First-principles data

When the reaction C6H6N* + H2 → aniline + H* at a full inhibitor layer of aniline (bound by aniline → C6H6N* + ½ H2; 2.6 per nm²) on clean (110) facet of Mo (1.54 nm² supercell) is calculated with RPBE//r2SCAN+rVV10 (remark: r2SCAN+rVV10 missed its lab check on layers' densities and losses), the ΔE$_{rxn}$ (separated reactants → adsorbed products) is 0.12 eV, the ΔE$_{rxn}$ (separated reactants → separated products) is 0.01 eV, the ΔE$_{r}$ for non-interacting reactants going to non-interacting products, with the surface annealed is -0.37 eV and the gaseous product desorption energy is -0.11 eV.
When the reaction [C4H7O]* + MoCl5 → Cl* + [C4H7O]MoCl4* at a full inhibitor layer of butanal (bound by butanal → C4H7O* + ½ H2; 3.8 per nm²) on clean (0001) facet of Ru (1.57 nm² supercell) is calculated with rev-vdW-DF2//r2SCAN+rVV10 (remark: not checked against measurements), the ΔE$_{rxn}$ (separated reactants → adsorbed products) is -2.75 eV.
We ran HSE06-D3(BJ)//r2SCAN+rVV10 on the reaction Ru(dmbd)(CO)3 → Ru(dmbd)(CO)2* + CO (Ru(dmbd)(CO)3 = tricarbonyl(2,3-dimethylbutadiene)ruthenium) at a full inhibitor layer of (dimethylamino)trimethylsilane (bound by SiMe3(NMe2) + H* → SiC3H9* + C2H7N; 2.8 per nm²), less one molecule per cell, on amorphous SiO$_{2}$ surface bearing 4.1 OH groups per nm² (1.45 nm² supercell) (remark: not checked against measurements; a spectator ligand has slipped on or left its metal; one patch of a glass that a learned potential made; the slab has a lower form) and found that its ΔE$_{rxn}$ (separated reactants → separated products) is 1.72 eV.
When the elementary step Rh(CH$_{2}$CHCH$_{2}$)(CO)$_{2}$* + * → Rh(CH$_{2}$CHCH)(CO)$_{2}$* + H* on Rh(111) is calculated with optB88-vdW//rev-vdW-DF2 (remark: this method puts whole depositions too far uphill), the ΔE$_{rxn}$ (species adsorbed separately) is -0.02 eV.